{"compound": "LiPaN2", "space_group": "Fm-3m", "method": "HSE06", "computed smallest valence-to-conduction band separation at the same k-point [eV]": 2.89}
{"compound": "TlHF2", "space_group": "No. 140", "method": "HSE06", "computed smallest valence-to-conduction band separation at the same k-point [eV]": 4.61}
{"compound": "SiNF", "space_group": "No. 166", "method": "HSE06", "computed smallest valence-to-conduction band separation at the same k-point [eV]": 6.88}
{"compound": "NaErCl4", "space_group": "P2/c", "method": "HSE06", "remark": "4f levels left out", "computed smallest valence-to-conduction band separation at the same k-point [eV]": 6.35}
{"compound": "Sr3GaN3", "space_group": "No. 176", "method": "HSE06", "computed smallest valence-to-conduction band separation at the same k-point [eV]": 1.54}
{"compound": "RbNa3Th2P4", "space_group": "No. 164", "method": "HSE06", "computed smallest valence-to-conduction band separation at the same k-point [eV]": 1.74}
{"compound": "KAuH2", "space_group": "R-3m", "method": "r2SCAN", "computed smallest valence-to-conduction band separation at the same k-point [eV]": 3.54}
{"compound": "InSn2TaO8", "space_group": "No. 12", "method": "HSE06", "computed smallest valence-to-conduction band separation at the same k-point [eV]": 4.09}
{"compound": "CdW2O2S5", "space_group": "No. 5", "method": "HSE06", "computed smallest valence-to-conduction band separation at the same k-point [eV]": 2.45}
{"compound": "Na2HfI6", "space_group": "No. 148", "method": "HSE06", "computed smallest valence-to-conduction band separation at the same k-point [eV]": 3.13}
{"compound": "Ca2AlNbO6", "space_group": "No. 148", "method": "HSE06", "computed smallest valence-to-conduction band separation at the same k-point [eV]": 5.15}
{"compound": "Ga2TeS2", "space_group": "No. 109", "method": "HSE06", "computed smallest valence-to-conduction band separation at the same k-point [eV]": 3.12}
{"compound": "LaCuSe2", "space_group": "P21/c", "method": "HSE06", "computed smallest valence-to-conduction band separation at the same k-point [eV]": 1.73}
{"compound": "Ag2ZnI4", "space_group": "Fddd", "method": "HSE06", "computed smallest valence-to-conduction band separation at the same k-point [eV]": 2.66}
{"compound": "KTlCO3", "space_group": "C2/c", "method": "HSE06", "computed smallest valence-to-conduction band separation at the same k-point [eV]": 4.66}
{"compound": "CaGeCl4", "space_group": "No. 12", "method": "HSE06", "computed smallest valence-to-conduction band separation at the same k-point [eV]": 4.16}